Task: estimate the r²SCAN result for Cl substituting for Si at the coincidence interface of Pnma NiSi(010) with Ta-terminated WC-type TaN(0001) (substituting on the most compressed Si site, one solute atom per 1.42 nm², matched at 5:19 surface cells, rotated by 7.4°, TaN strained by 3.5% and -3%) (remark: not checked against measurements; an idealized interface, with no sites tried inside the TaN).
Answer: ΔE_seg from a substitutional site in bulk NiSi (negative = attractive) 0.76 eV